At the r2SCAN+U level, BaYCuFeO5 [P4mm] (at 300 K) shows a cubic anharmonicity of the forces at classical thermal amplitudes as a percentage of the harmonic term of 18, a four-phonon share of heat-carrying phonon scattering in per cent of 6 and a percentage of κ_lat carried by phonon coherences of 7.

According to r²SCAN, marcasite-type OsAs₂ (at 600 K) has a cubic anharmonicity of the forces at classical thermal amplitudes as a percentage of the harmonic term of 16, a four-phonon share of heat-carrying phonon scattering in per cent of 7 and a percentage of κ_lat carried by phonon coherences of 1.

At the r2SCAN+U+rVV10 level, VNICl₃ [P1̄, No. 2] (at 300 K) shows a cubic anharmonicity of the forces at classical thermal amplitudes as a percentage of the harmonic term of 16, a four-phonon share of heat-carrying phonon scattering in per cent of 11 and a percentage of κ_lat carried by phonon coherences of 9.

According to r2SCAN+U, ZnNiAlO4 [C2/c] (at 600 K) has a cubic anharmonicity of the forces at classical thermal amplitudes as a percentage of the harmonic term of 20, a four-phonon share of heat-carrying phonon scattering in per cent of 6 and a percentage of κ_lat carried by phonon coherences of 6.

At the r²SCAN level, SrGeOS [Pbcm, No. 57] (at 300 K) shows a cubic anharmonicity of the forces at classical thermal amplitudes as a percentage of the harmonic term of 18, a four-phonon share of heat-carrying phonon scattering in per cent of 6 and a percentage of κ_lat carried by phonon coherences of 3.

At the r²SCAN level, ZnSeF [C2, No. 5] (at 300 K) shows a cubic anharmonicity of the forces at classical thermal amplitudes as a percentage of the harmonic term of 25, a four-phonon share of heat-carrying phonon scattering in per cent of 33 and a percentage of κ_lat carried by phonon coherences of 5.

At the r²SCAN level, kagome iron monostannide [P6/mmm, No. 191] (at 300 K) shows a cubic anharmonicity of the forces at classical thermal amplitudes as a percentage of the harmonic term of 16, a four-phonon share of heat-carrying phonon scattering in per cent of 8 and a percentage of κ_lat carried by phonon coherences of 2.

At the r²SCAN level, beta-gallium(III) oxide [C2/m, No. 12] (at 300 K) shows a cubic anharmonicity of the forces at classical thermal amplitudes as a percentage of the harmonic term of 14, a four-phonon share of heat-carrying phonon scattering in per cent of 5 and a percentage of κ_lat carried by phonon coherences of 2.

According to r²SCAN, RbGaPH [P3m1, No. 156] (at 300 K) has a cubic anharmonicity of the forces at classical thermal amplitudes as a percentage of the harmonic term of 21, a four-phonon share of heat-carrying phonon scattering in per cent of 15 and a percentage of κ_lat carried by phonon coherences of 3.

At the r²SCAN level, Cu15Si4 [I-43d] (at 300 K) shows a cubic anharmonicity of the forces at classical thermal amplitudes as a percentage of the harmonic term of 20, a four-phonon share of heat-carrying phonon scattering in per cent of 13 and a percentage of κ_lat carried by phonon coherences of 36.

At the r²SCAN level, SnW₂O₈ [P2/c, No. 13] (at 300 K) shows a cubic anharmonicity of the forces at classical thermal amplitudes as a percentage of the harmonic term of 13, a four-phonon share of heat-carrying phonon scattering in per cent of 4 and a percentage of κ_lat carried by phonon coherences of 3.

According to r2SCAN+rVV10, 2H-molybdenum diselenide (at 600 K) has a cubic anharmonicity of the forces at classical thermal amplitudes as a percentage of the harmonic term of 18, a four-phonon share of heat-carrying phonon scattering in per cent of 6 and a percentage of κ_lat carried by phonon coherences of 0.00.